DFT results

* Cu$_2$Au$_7$Al$_2$ (#12): r²SCAN Fermi-level density of states 0.30 per eV per atom
* BaSrCaWO$_6$ (#16): r²SCAN electron effective mass m* 1.10 mₑ
* YRhGa$_3$ (#221): r²SCAN atomic volume 17.4 Å3/atom
* SrCuCrSe3 (Cmcm): r²SCAN magnetic moment at the Cu site -0.03 μ_B, magnetic moment at the Cr site 3.09 μ_B
* Y$_2$ScInC (#123): r²SCAN Y 4d orbital occupancy per atom 2.0, Sc 3d orbital occupancy per atom 1.6, DOS-weighted average of E − E$_F$ over occupied Sc 3d states -1.65 eV, In 5s orbital occupancy per atom 1.2, DOS-weighted average of E − E$_F$ over occupied In 5s states -5.43 eV, In 5p orbital occupancy per atom 2.7
* FePt$_{12}$Cu$_3$ (#123): r²SCAN (remark: metallic, and in good metals electrons carry most of the heat) bulk modulus divided by modulus of rigidity 3.07, speed of longitudinal sound waves 4.36 km/s, shear-wave speed c$_s$ 2.08 km/s, average sound velocity 2.34 km/s, T$_{Debye}$ 285 K, lower limit of lattice thermal conductivity 0.80 W/(m K)
* La$_2$InGe (#38): r²SCAN saturation magnetization 0.098 T, spin polarization P at the Fermi energy 22 %
* Ca$_3$LaAu$_4$ (#229): r²SCAN real part of the dielectric function at 633 nm -9.1, imaginary part of the dielectric constant at a wavelength of 633 nm 9.2
* EuPd$_2$ (#227): r²SCAN plasma energy ħω_p 2.61 eV, RMS Fermi velocity 3.07 ×10⁵ m/s, product of electrical resistivity ρ and carrier mean free path λ 27.3 ×10⁻¹⁶ Ω m², current spin polarization 26 %
* benitoite-type TlGe$_3$TaO$_9$: HSE theoretical VBM–CBM gap 5.34 eV
* RbPbPS$_4$ (#19): r2SCAN+rVV10 mean net atomic charge of Rb from Bader analysis 0.85 e, mean net atomic charge of Pb from Bader analysis 1.15 e, mean net atomic charge of P from Bader analysis 1.61 e, mean net atomic charge of S from Bader analysis -0.90 e
* KSrLaCl$_6$ (#163): r2SCAN + SOC spin splitting of the valence band 0.00 meV, valence-band spin-splitting coefficient α 0.00 eV Å, spin splitting of the conduction band 0.00 meV, linear spin-splitting coefficient of the conduction band 0.00 eV Å
* Sr5PtAg (P21/m): r²SCAN closest Sr–Pt contact distance 3.06 Å, closest Sr–Ag contact distance 3.24 Å
* Pb2PtBr8 (C2/m): r2SCAN+rVV10 energy above the ground-state hull 65 meV per atom, cohesive energy of the solid 2.88 eV/atom, mass per unit volume 5.87 g/cc, formation energy per atom including spin-orbit coupling -0.630 eV/atom
* Ta$_3$MoS$_8$ (#8): r2SCAN+rVV10 closest Mo–S contact distance 2.43 Å, closest Ta–S contact distance 2.45 Å
* TiNb$_4$Rh$_5$ (#123): r²SCAN closest Ti–Rh contact distance 2.60 Å, closest Nb–Rh contact distance 2.78 Å